Simulation summary

According to HSE06, Ba substituting for Ca in SrCaN4 (space group C2) (11.1% Ba) has a density of states within about 0.4 eV of the Fermi level of 0.355 states/eV per atom. According to PBEsol, substitutional Ge on the Si site (10-fold site) in Y₅Si₃ (space group Fmmm, no. 69) (1 in 12) has a density of states within about 0.4 eV of the Fermi level of 1.092 states/eV per atom. At the HISS level, substitutional S on the Se site in Y₈SiTe₃Se₃ (space group R3̄m, no. 166) (1 in 6) shows a density of states within about 0.4 eV of the Fermi level of 0.350 states/eV per atom. According to optB86b-vdW, PdAu12In6 (space group R-3) has a density of states within about 0.4 eV of the Fermi level of 0.300 states/eV per atom.